First-principles data

G0W0 from r2SCAN predicts that TaBiLi$_{2}$O$_{6}$ (R-3, No. 148) has a computed E$_{g}$^QP (G₀W₀) of 3.87 eV. G0W0 from r2SCAN gives Li$_{2}$Cs$_{3}$GeAsP$_{2}$ (Cmcm, No. 63) a computed E$_{g}$^QP (G₀W₀) of 2.00 eV. G0W0 from r2SCAN gives SnCrO$_{4}$F$_{2}$ (C2/m, No. 12) a computed E$_{g}$^QP (G₀W₀) of 4.56 eV. G0W0 from r2SCAN gives CsSi$_{3}$BP$_{4}$ (P1, No. 1) a computed E$_{g}$^QP (G₀W₀) of 2.44 eV. G0W0 from r2SCAN gives AlLiGe$_{2}$Se$_{4}$ (P2$_{1}$/c, No. 14) (against: water) a computed E$_{g}$^QP (G₀W₀) of 2.66 eV. G0W0 from r2SCAN predicts that Ca$_{6}$Br$_{2}$O$_{12}$ (P-1, No. 2) has a computed E$_{g}$^QP (G₀W₀) of 4.45 eV. G0W0 from r2SCAN predicts that Y3AlO6 (Cmc21) has a computed E$_{g}$^QP (G₀W₀) of 6.74 eV. G0W0 from r2SCAN predicts that Pb3HfO8 (P2) has a computed E$_{g}$^QP (G₀W₀) of 1.81 eV. G0W0 from r2SCAN gives Ca2HfO4 (P-62m) a computed E$_{g}$^QP (G₀W₀) of 5.49 eV. G0W0 from r2SCAN gives RaBaO$_{4}$ (P2$_{1}$/m, No. 11) a computed E$_{g}$^QP (G₀W₀) of 6.03 eV. G0W0 from r2SCAN predicts that ordered Ba$_{0.25}$Sr$_{0.75}$O$_{2}$ (Cmmm, No. 65) has a computed E$_{g}$^QP (G₀W₀) of 5.51 eV. G0W0 from r2SCAN predicts that InGeAsO6 (P321) has a computed E$_{g}$^QP (G₀W₀) of 4.29 eV.